- Cu<sub>2</sub>Hg<sub>2</sub>In<sub>2</sub>Te<sub>3</sub>S<sub>3</sub> (P1, #1): r2SCAN+D4 energy relative to the composition-weighted average of CuHgInTe<sub>3</sub> and CuHgInS<sub>3</sub> in their Cm forms 26.12 meV per atom